Computed values

Cl + Bi system (two neutral atoms in free space), Φ = V/V_C, with V_C the bare-nucleus Coulomb repulsion, lowest electronic state found by scalar-relativistic r2SCAN (remark: not checked against measurements; lacks spin-orbit coupling, which matters here) -> V(r)/[Z₁Z₂e²/(4πε₀r)] at a separation of 1 Å 0.00872, V(r)/[Z₁Z₂e²/(4πε₀r)] at a separation of 1.1 Å 0.00643, V(r)/[Z₁Z₂e²/(4πε₀r)] at a separation of 1.2 Å 0.00474, V(r)/[Z₁Z₂e²/(4πε₀r)] at a separation of 1.3 Å 0.00344, V(r)/[Z₁Z₂e²/(4πε₀r)] at a separation of 1.4 Å 0.00245, V(r)/[Z₁Z₂e²/(4πε₀r)] at a separation of 1.5 Å 0.00168
Ne + Pd system (two neutral atoms in free space), Φ = V/V_C, with V_C the bare-nucleus Coulomb repulsion, lowest electronic state found by scalar-relativistic r2SCAN (remark: not checked against measurements) -> V(r)/[Z₁Z₂e²/(4πε₀r)] at a separation of 1.1 Å 0.00757, V(r)/[Z₁Z₂e²/(4πε₀r)] at a separation of 1.2 Å 0.00516, V(r)/[Z₁Z₂e²/(4πε₀r)] at a separation of 1.3 Å 0.00348, V(r)/[Z₁Z₂e²/(4πε₀r)] at a separation of 1.4 Å 0.00232, V(r)/[Z₁Z₂e²/(4πε₀r)] at a separation of 1.5 Å 0.00153, V(r)/[Z₁Z₂e²/(4πε₀r)] at a separation of 1.6 Å 0.00100
Ge + Ir system (two neutral atoms in free space), Φ = V/V_C, with V_C the bare-nucleus Coulomb repulsion, lowest electronic state found by scalar-relativistic r2SCAN (remark: not checked against measurements) -> V(r)/[Z₁Z₂e²/(4πε₀r)] at a separation of 0.35 Å 0.0837, V(r)/[Z₁Z₂e²/(4πε₀r)] at a separation of 0.4 Å 0.0653, V(r)/[Z₁Z₂e²/(4πε₀r)] at a separation of 0.45 Å 0.0518, V(r)/[Z₁Z₂e²/(4πε₀r)] at a separation of 0.5 Å 0.0413, V(r)/[Z₁Z₂e²/(4πε₀r)] at a separation of 0.6 Å 0.0259, V(r)/[Z₁Z₂e²/(4πε₀r)] at a separation of 0.7 Å 0.0166
free pair of neutral barium atoms, Φ = V/V_C, with V_C the bare-nucleus Coulomb repulsion, lowest electronic state found by scalar-relativistic r2SCAN (remark: not checked against measurements) -> V(r)/[Z₁Z₂e²/(4πε₀r)] at a separation of 0.8 Å 0.0143, V(r)/[Z₁Z₂e²/(4πε₀r)] at a separation of 0.9 Å 0.0104, V(r)/[Z₁Z₂e²/(4πε₀r)] at a separation of 1 Å 0.00776, V(r)/[Z₁Z₂e²/(4πε₀r)] at a separation of 1.1 Å 0.00595, V(r)/[Z₁Z₂e²/(4πε₀r)] at a separation of 1.2 Å 0.00465, V(r)/[Z₁Z₂e²/(4πε₀r)] at a separation of 1.3 Å 0.00366
an isolated pair of neutral P and Nb atoms, lowest electronic state found, the interaction energy over the bare nuclei's repulsion by scalar-relativistic r2SCAN (remark: not checked against measurements) -> V(r)/[Z₁Z₂e²/(4πε₀r)] at a separation of 1.8 Å -0.000313, V(r)/[Z₁Z₂e²/(4πε₀r)] at a separation of 2 Å -0.000798
Tc + Ir system (two neutral atoms in free space), Φ = V/V_C, with V_C the bare-nucleus Coulomb repulsion, lowest electronic state found by scalar-relativistic r2SCAN (remark: not checked against measurements; r2SCAN's free Tc atom has a configuration that isn't the lowest in CCSD(T); lacks spin-orbit coupling, which matters here) -> V(r)/[Z₁Z₂e²/(4πε₀r)] at a separation of 1.8 Å -4.04e-05, V(r)/[Z₁Z₂e²/(4πε₀r)] at a separation of 2 Å -0.000144
H + Ni system (two neutral atoms in free space), Φ = V/V_C, with V_C the bare-nucleus Coulomb repulsion, lowest electronic state found by scalar-relativistic r2SCAN (remark: not checked against measurements) -> V(r)/[Z₁Z₂e²/(4πε₀r)] at a separation of 1.2 Å -0.00675
Rh + Tl system (two neutral atoms in free space), Φ = V/V_C, with V_C the bare-nucleus Coulomb repulsion, lowest electronic state found by scalar-relativistic r2SCAN (remark: not checked against measurements; lacks spin-orbit coupling, which matters here) -> V(r)/[Z₁Z₂e²/(4πε₀r)] at a separation of 1.1 Å 0.00403, V(r)/[Z₁Z₂e²/(4πε₀r)] at a separation of 1.2 Å 0.00287, V(r)/[Z₁Z₂e²/(4πε₀r)] at a separation of 1.3 Å 0.00203, V(r)/[Z₁Z₂e²/(4πε₀r)] at a separation of 1.4 Å 0.00141, V(r)/[Z₁Z₂e²/(4πε₀r)] at a separation of 1.5 Å 0.000962, V(r)/[Z₁Z₂e²/(4πε₀r)] at a separation of 1.6 Å 0.000639
Ge + Sr system (two neutral atoms in free space), Φ = V/V_C, with V_C the bare-nucleus Coulomb repulsion, lowest electronic state found by scalar-relativistic r2SCAN (remark: not checked against measurements) -> V(r)/[Z₁Z₂e²/(4πε₀r)] at a separation of 0.7 Å 0.0240, V(r)/[Z₁Z₂e²/(4πε₀r)] at a separation of 0.8 Å 0.0164, V(r)/[Z₁Z₂e²/(4πε₀r)] at a separation of 0.9 Å 0.0116, V(r)/[Z₁Z₂e²/(4πε₀r)] at a separation of 1 Å 0.00845, V(r)/[Z₁Z₂e²/(4πε₀r)] at a separation of 1.1 Å 0.00619, V(r)/[Z₁Z₂e²/(4πε₀r)] at a separation of 1.2 Å 0.00452
V + Ag system (two neutral atoms in free space), Φ = V/V_C, with V_C the bare-nucleus Coulomb repulsion, lowest electronic state found by scalar-relativistic r2SCAN (remark: not checked against measurements) -> V(r)/[Z₁Z₂e²/(4πε₀r)] at a separation of 0.25 Å 0.177, V(r)/[Z₁Z₂e²/(4πε₀r)] at a separation of 0.3 Å 0.138, V(r)/[Z₁Z₂e²/(4πε₀r)] at a separation of 0.35 Å 0.108, V(r)/[Z₁Z₂e²/(4πε₀r)] at a separation of 0.4 Å 0.0865, V(r)/[Z₁Z₂e²/(4πε₀r)] at a separation of 0.45 Å 0.0700, V(r)/[Z₁Z₂e²/(4πε₀r)] at a separation of 0.5 Å 0.0575
Nb + W system (two neutral atoms in free space), Φ = V/V_C, with V_C the bare-nucleus Coulomb repulsion, lowest electronic state found by scalar-relativistic r2SCAN (remark: not checked against measurements) -> V(r)/[Z₁Z₂e²/(4πε₀r)] at a separation of 0.8 Å 0.0111, V(r)/[Z₁Z₂e²/(4πε₀r)] at a separation of 0.9 Å 0.00742, V(r)/[Z₁Z₂e²/(4πε₀r)] at a separation of 1 Å 0.00491
Mo + In system (two neutral atoms in free space), Φ = V/V_C, with V_C the bare-nucleus Coulomb repulsion, lowest electronic state found by scalar-relativistic r2SCAN (remark: not checked against measurements) -> V(r)/[Z₁Z₂e²/(4πε₀r)] at a separation of 0.35 Å 0.0969, V(r)/[Z₁Z₂e²/(4πε₀r)] at a separation of 0.4 Å 0.0759, V(r)/[Z₁Z₂e²/(4πε₀r)] at a separation of 0.45 Å 0.0609, V(r)/[Z₁Z₂e²/(4πε₀r)] at a separation of 0.5 Å 0.0500, V(r)/[Z₁Z₂e²/(4πε₀r)] at a separation of 0.6 Å 0.0345, V(r)/[Z₁Z₂e²/(4πε₀r)] at a separation of 0.7 Å 0.0236
Ga + Te system (two neutral atoms in free space), Φ = V/V_C, with V_C the bare-nucleus Coulomb repulsion, lowest electronic state found by scalar-relativistic r2SCAN (remark: not checked against measurements) -> V(r)/[Z₁Z₂e²/(4πε₀r)] at a separation of 0.8 Å 0.0161, V(r)/[Z₁Z₂e²/(4πε₀r)] at a separation of 0.9 Å 0.0110, V(r)/[Z₁Z₂e²/(4πε₀r)] at a separation of 1 Å 0.00752, V(r)/[Z₁Z₂e²/(4πε₀r)] at a separation of 1.1 Å 0.00517, V(r)/[Z₁Z₂e²/(4πε₀r)] at a separation of 1.2 Å 0.00359, V(r)/[Z₁Z₂e²/(4πε₀r)] at a separation of 1.3 Å 0.00250
C + N system (two neutral atoms in free space), Φ = V/V_C, with V_C the bare-nucleus Coulomb repulsion, lowest electronic state found by scalar-relativistic r2SCAN (remark: not checked against measurements) -> V(r)/[Z₁Z₂e²/(4πε₀r)] at a separation of 0.6 Å 0.0671, V(r)/[Z₁Z₂e²/(4πε₀r)] at a separation of 0.7 Å 0.0350, V(r)/[Z₁Z₂e²/(4πε₀r)] at a separation of 0.8 Å 0.0131, V(r)/[Z₁Z₂e²/(4πε₀r)] at a separation of 0.9 Å -0.000892, V(r)/[Z₁Z₂e²/(4πε₀r)] at a separation of 1 Å -0.00924
He + Cs system (two neutral atoms in free space), Φ = V/V_C, with V_C the bare-nucleus Coulomb repulsion, lowest electronic state found by scalar-relativistic r2SCAN (remark: not checked against measurements) -> V(r)/[Z₁Z₂e²/(4πε₀r)] at a separation of 1.4 Å 0.00841, V(r)/[Z₁Z₂e²/(4πε₀r)] at a separation of 1.5 Å 0.00663, V(r)/[Z₁Z₂e²/(4πε₀r)] at a separation of 1.6 Å 0.00519, V(r)/[Z₁Z₂e²/(4πε₀r)] at a separation of 1.8 Å 0.00308, V(r)/[Z₁Z₂e²/(4πε₀r)] at a separation of 2 Å 0.00179, V(r)/[Z₁Z₂e²/(4πε₀r)] at a separation of 2.2 Å 0.00104
an isolated pair of neutral Ti and Cd atoms, lowest electronic state found, the interaction energy over the bare nuclei's repulsion by scalar-relativistic r2SCAN (remark: not checked against measurements; r2SCAN's free Ti atom has a configuration that isn't the lowest in CCSD(T)) -> V(r)/[Z₁Z₂e²/(4πε₀r)] at a separation of 1.6 Å 0.00139, V(r)/[Z₁Z₂e²/(4πε₀r)] at a separation of 1.8 Å 0.000718, V(r)/[Z₁Z₂e²/(4πε₀r)] at a separation of 2 Å 0.000339, V(r)/[Z₁Z₂e²/(4πε₀r)] at a separation of 2.2 Å 0.000122, V(r)/[Z₁Z₂e²/(4πε₀r)] at a separation of 2.4 Å 1.18e-06, V(r)/[Z₁Z₂e²/(4πε₀r)] at a separation of 2.6 Å -6.09e-05
Si + Zr system (two neutral atoms in free space), Φ = V/V_C, with V_C the bare-nucleus Coulomb repulsion, lowest electronic state found by scalar-relativistic r2SCAN (remark: not checked against measurements) -> V(r)/[Z₁Z₂e²/(4πε₀r)] at a separation of 0.5 Å 0.0689, V(r)/[Z₁Z₂e²/(4πε₀r)] at a separation of 0.6 Å 0.0463, V(r)/[Z₁Z₂e²/(4πε₀r)] at a separation of 0.7 Å 0.0330, V(r)/[Z₁Z₂e²/(4πε₀r)] at a separation of 0.8 Å 0.0247
Ne + Tl system (two neutral atoms in free space), Φ = V/V_C, with V_C the bare-nucleus Coulomb repulsion, lowest electronic state found by scalar-relativistic r2SCAN (remark: not checked against measurements; lacks spin-orbit coupling, which matters here) -> V(r)/[Z₁Z₂e²/(4πε₀r)] at a separation of 2.6 Å 2.68e-05, V(r)/[Z₁Z₂e²/(4πε₀r)] at a separation of 2.8 Å 8.3e-06, V(r)/[Z₁Z₂e²/(4πε₀r)] at a separation of 3 Å -1.57e-07
an isolated pair of neutral Sc and I atoms, lowest electronic state found, the interaction energy over the bare nuclei's repulsion by scalar-relativistic r2SCAN (remark: not checked against measurements) -> V(r)/[Z₁Z₂e²/(4πε₀r)] at a separation of 2 Å 9.25e-05, V(r)/[Z₁Z₂e²/(4πε₀r)] at a separation of 2.2 Å -0.000284, V(r)/[Z₁Z₂e²/(4πε₀r)] at a separation of 2.4 Å -0.000502
Nb + Sn system (two neutral atoms in free space), Φ = V/V_C, with V_C the bare-nucleus Coulomb repulsion, lowest electronic state found by scalar-relativistic r2SCAN (remark: not checked against measurements) -> V(r)/[Z₁Z₂e²/(4πε₀r)] at a separation of 0.35 Å 0.0968, V(r)/[Z₁Z₂e²/(4πε₀r)] at a separation of 0.4 Å 0.0759, V(r)/[Z₁Z₂e²/(4πε₀r)] at a separation of 0.45 Å 0.0609, V(r)/[Z₁Z₂e²/(4πε₀r)] at a separation of 0.5 Å 0.0501, V(r)/[Z₁Z₂e²/(4πε₀r)] at a separation of 0.6 Å 0.0347, V(r)/[Z₁Z₂e²/(4πε₀r)] at a separation of 0.7 Å 0.0238
Mn + Ni system (two neutral atoms in free space), Φ = V/V_C, with V_C the bare-nucleus Coulomb repulsion, lowest electronic state found by scalar-relativistic r2SCAN (remark: not checked against measurements) -> V(r)/[Z₁Z₂e²/(4πε₀r)] at a separation of 0.6 Å 0.0346, V(r)/[Z₁Z₂e²/(4πε₀r)] at a separation of 0.7 Å 0.0222, V(r)/[Z₁Z₂e²/(4πε₀r)] at a separation of 0.8 Å 0.0147, V(r)/[Z₁Z₂e²/(4πε₀r)] at a separation of 0.9 Å 0.00981, V(r)/[Z₁Z₂e²/(4πε₀r)] at a separation of 1 Å 0.00644, V(r)/[Z₁Z₂e²/(4πε₀r)] at a separation of 1.1 Å 0.00422
Rh + Ba system (two neutral atoms in free space), Φ = V/V_C, with V_C the bare-nucleus Coulomb repulsion, lowest electronic state found by scalar-relativistic r2SCAN (remark: not checked against measurements) -> V(r)/[Z₁Z₂e²/(4πε₀r)] at a separation of 1.4 Å 0.00139, V(r)/[Z₁Z₂e²/(4πε₀r)] at a separation of 1.5 Å 0.000846, V(r)/[Z₁Z₂e²/(4πε₀r)] at a separation of 1.6 Å 0.000465, V(r)/[Z₁Z₂e²/(4πε₀r)] at a separation of 1.8 Å 2.16e-05, V(r)/[Z₁Z₂e²/(4πε₀r)] at a separation of 2 Å -0.000168, V(r)/[Z₁Z₂e²/(4πε₀r)] at a separation of 2.2 Å -0.000228
Al + Pb system (two neutral atoms in free space), Φ = V/V_C, with V_C the bare-nucleus Coulomb repulsion, lowest electronic state found by scalar-relativistic r2SCAN (remark: not checked against measurements; lacks spin-orbit coupling, which matters here) -> V(r)/[Z₁Z₂e²/(4πε₀r)] at a separation of 1.6 Å 0.00115, V(r)/[Z₁Z₂e²/(4πε₀r)] at a separation of 1.8 Å 0.000482, V(r)/[Z₁Z₂e²/(4πε₀r)] at a separation of 2 Å 0.000104, V(r)/[Z₁Z₂e²/(4πε₀r)] at a separation of 2.2 Å -0.000144, V(r)/[Z₁Z₂e²/(4πε₀r)] at a separation of 2.4 Å -0.000300
an isolated pair of neutral He and I atoms, lowest electronic state found, the interaction energy over the bare nuclei's repulsion by scalar-relativistic r2SCAN (remark: not checked against measurements) -> V(r)/[Z₁Z₂e²/(4πε₀r)] at a separation of 0.1 Å 0.465, V(r)/[Z₁Z₂e²/(4πε₀r)] at a separation of 0.125 Å 0.402, V(r)/[Z₁Z₂e²/(4πε₀r)] at a separation of 0.15 Å 0.353, V(r)/[Z₁Z₂e²/(4πε₀r)] at a separation of 0.2 Å 0.282, V(r)/[Z₁Z₂e²/(4πε₀r)] at a separation of 0.25 Å 0.227, V(r)/[Z₁Z₂e²/(4πε₀r)] at a separation of 0.3 Å 0.182